Computed values

Crystal	Symmetry	Case	Theory	Remark	Result
rutile SnO2	P4_2/mnm	substitutional silicon on the tin site, neutral, defect concentration 1 × 10²⁰ cm⁻³	HSE06 (partly with r2SCAN force constants) + T-matrix and Boltzmann transport	the same calculation in r2SCAN missed its lab check	mean phonon-defect scattering rate (1.5 THz) 0.88 ns⁻¹; mean phonon-defect scattering rate (2 THz) 2.7 ns⁻¹; mean phonon-defect scattering rate (3 THz) 15 ns⁻¹; mean phonon-defect scattering rate (4 THz) 44 ns⁻¹; mean phonon-defect scattering rate (6 THz) 92 ns⁻¹; mean phonon-defect scattering rate (8 THz) 100 ns⁻¹
clean molybdenum (110) surface	-	reaction [C4H9O3P]H* + MoO2Cl2 → [C4H9O3P]MoOCl2(OH)* at a full inhibitor layer of butylphosphonic acid (bound by BuPO3H2 → PC4H10O3* + ½ H2; 5.9 per nm²), surface cell area 1.54 nm²	rev-vdW-DF2//r2SCAN+rVV10	not checked against measurements; a higher saddle may lie on the way; the adsorbed precursor is ionized, so this holds only at about one per cell	activation barrier (from the adsorbed state) 3.08 eV